Calculated properties

Formula & Space group & Functional & Remark & Heat of formation [eV atom⁻¹] & experiment \\
\hline
AuIn2SnBi & P3m1 & r2SCAN+SOC & doubtful: it includes the strain energy of another functional's geometry & 0.0 & - \\
Ru4Pd4SbAs3 & P-43m & r2SCAN meta-GGA & - & -0.2 & - \\
Pd2Au2Bi & P4/mbm & HSE06 hybrid DFT & doubtful: it includes the strain energy of another functional's geometry & -0.2 & - \\
germanium monoxide (GeO) & Imm2 & SevenNet-l3i5 (machine-learned potential) & doubtful: it includes the strain energy of another functional's geometry & -1.1 & GeO (phase not stated): formation enthalpy = -261.9 kJ/mol (298 K) \\
CsNaPbF6 & P312 & HSE06 hybrid DFT & - & -2.5 & - \\
Sc6Sn2N & Fm-3m & DFT (PBEsol) & - & -0.9 & - \\
Hf2NbGe & P4/mmm & MACE-MPA-0 (machine-learned potential) & - & -0.4 & - \\
K2SrSnBr6 & R3 & HSE06 hybrid DFT & - & -1.7 & - \\
SrCaRu2Pb4O12 & P-1 & SevenNet-l3i5 (machine-learned potential) & - & -1.4 & - \\
CoNi3Cu2 & Pmn21 & HSE06 hybrid DFT & doubtful: it includes the strain energy of another functional's geometry & 0.0 & - \\
AgPtCu10 & I4/mmm & r2SCAN meta-GGA & - & 0.0 & - \\
Ta2Mo & P-3m1 & r2SCAN meta-GGA & - & -0.1 & - \\